DFT results

orthorhombic intermetallic Fe5Ir (Cmmm) | r²SCAN | volume 12.4 Å³ per atom
orthorhombic Ag1 As1 Au1 O8 P1 Sr2 (Amm2) | r2SCAN+D3(BJ) | volume 14.5 Å³ per atom
monoclinic Cd3 Ga1 In2 P3 Se3 (Cm), +0.8% biaxial strain parallel to (010) | PET-OMat-S (machine-learned potential) | volume 27.2 Å³ per atom
tetragonal tin lead silicide Sn2PbSi5 (P-42m), under uniaxial strain of -1.5% in the [001] direction | PET-MAD-S 1.6 (machine-learned potential) | volume 25.9 Å³ per atom
orthorhombic intermetallic TaMoCo2 (Cmmm) | vdW-DF2 | volume 14.4 Å³ per atom
tetragonal strontium ruthenium rhodium silicide SrRuRhSi2 (I-4m2) | PBEsol | volume 17.6 Å³ per atom
tetragonal ordered Sn0.5Si0.5O2 (I-4), under 2.5 GPa pressure | r²SCAN | volume 15.9 Å³ per atom
monoclinic La3 Lu2 S3 Se3 Y1 (Cm) | PBEsol | volume 23.1 Å³ per atom